DFT results

bare Si(100), with buckled dimers (p(2×2)), surface Si atom (bonded to 3 Si, and to Al of the adsorbate; 0.2 Å below the adsorbate-free surface's top heavy atom) beside intact adsorbed AlEt3, coverage 0.85 per nm²
functional: PBEsol ΔSCF on r²SCAN+rVV10 geometries
remark: its lab check passed, but had no case like this; at best metastable, as a reacted form is lower
BE(Si 2p3/2) relative to E_vac of the surface prior to adsorption (single-line experimental calibration): 104.00 eV
Si 2p3/2 chemical shift referenced to the substrate's own Si 2p3/2 line: -0.35 eV